DFT results

CuCr₅Se₈ (F4̄3m) was studied in r2SCAN, where its log moment slope with log volume equals 0.46 and its hydrostatic bulk modulus equals 77.8 GPa. Within r2SCAN, Ca₂Ni₃RuP₄ (P4̄m2) is found to have a log moment slope with log volume of 10.3 and a hydrostatic bulk modulus of 128 GPa. Within r2SCAN+U, Ti₅NbO₁₂ (C2/m) is found to have a log moment slope with log volume of 1.98 and a hydrostatic bulk modulus of 219 GPa. LaHg2 (P6/mmm) was studied in r2SCAN, where its log moment slope with log volume equals -2.81 and its hydrostatic bulk modulus equals 51.6 GPa. Within r2SCAN, ScVN₂ (R3̄m) is found to have a log moment slope with log volume of 1.62 and a hydrostatic bulk modulus of 237 GPa. Within r2SCAN, LaNi₄Au (P6̄m2) is found to have a log moment slope with log volume of 1.87 and a hydrostatic bulk modulus of 139 GPa. Within r2SCAN, Ca2CoCu3Ge4 (P-4m2) is found to have a log moment slope with log volume of 1.11 and a hydrostatic bulk modulus of 85.8 GPa. Within r2SCAN, V₂NiIr₉ (P4/mmm) is found to have a log moment slope with log volume of 9.57 and a hydrostatic bulk modulus of 335 GPa. TiTa₃ (P4/mmm) was studied in r2SCAN, where its log moment slope with log volume equals 8.61 and its hydrostatic bulk modulus equals 160 GPa. Within r2SCAN, LuMn₂Ge₂ (I4/mmm) is found to have a log moment slope with log volume of 1.02 and a hydrostatic bulk modulus of 81.1 GPa. Zr2Co2Zn (Immm) was studied in r2SCAN, where its log moment slope with log volume equals 2.63 and its hydrostatic bulk modulus equals 140 GPa. Ti₄Co₅Ni (P4/mmm) was studied in r2SCAN, where its log moment slope with log volume equals 1.63 and its hydrostatic bulk modulus equals 165 GPa. Within r2SCAN, Sc₇Zr₂ (Cmcm) is found to have a log moment slope with log volume of 0.90 and a hydrostatic bulk modulus of 64.0 GPa. Within r2SCAN, Mn₅Co₆Al (Cmmm) is found to have a log moment slope with log volume of 0.30 and a hydrostatic bulk modulus of 203 GPa. Within r2SCAN+rVV10, Ba₈Se₃S₄ (C2/m) is found to have a log moment slope with log volume of -0.94 and a hydrostatic bulk modulus of 37.8 GPa. Within r2SCAN+rVV10, MnInGaS₄ (R3m) is found to have a log moment slope with log volume of 0.10 and a hydrostatic bulk modulus of 48.0 GPa. Within r2SCAN, Ti₄Nb₄Al (Fmmm) is found to have a log moment slope with log volume of 2.58 and a hydrostatic bulk modulus of 125 GPa. Ba₂CaOsO₆ (Fm3̄m) was studied in r2SCAN, where its log moment slope with log volume equals 0.04 and its hydrostatic bulk modulus equals 125 GPa. Within r2SCAN+U, Pb₂Mn₃(HPO₄)₂(PO₄)₂ (P2₁/c) is found to have a log moment slope with log volume of 0.04 and a hydrostatic bulk modulus of 56.2 GPa. TiV₂Ir (Ama2) was studied in r2SCAN, where its log moment slope with log volume equals 11.6 and its hydrostatic bulk modulus equals 217 GPa. ZrNi6Ga6 (Immm) was studied in r2SCAN, where its log moment slope with log volume equals 3.84 and its hydrostatic bulk modulus equals 161 GPa. Within r2SCAN, Ti₂Fe₂CoPtAl₂ (P4̄m2) is found to have a log moment slope with log volume of 5.59 and a hydrostatic bulk modulus of 145 GPa. ZnFe(PO₄)₂ (P2₁/m) was studied in r2SCAN+U, where its log moment slope with log volume equals 0.20 and its hydrostatic bulk modulus equals 52.9 GPa. Ti₆IrPt (Pm3̄) was studied in r2SCAN, where its log moment slope with log volume equals 1.69 and its hydrostatic bulk modulus equals 171 GPa.